Calculated properties

Bi₂Te₂Se(0001) [R3̄m]/CdSe(111)A [F4̄3m] interface / r²SCAN+rVV10 / work of separation (WoS) 0.350 J/m2 / minimum distance across the interface d_min 3.18 angstrom / interface dipole (ID) -0.393 eV
Y₂SiO₅(201̄) [C2/c]/Tm₂O₂S(0001) [P3̄m1] interface / r²SCAN+rVV10 / work of separation (WoS) 1.42 J/m2 / minimum distance across the interface d_min 2.20 angstrom / interface dipole (ID) -0.329 eV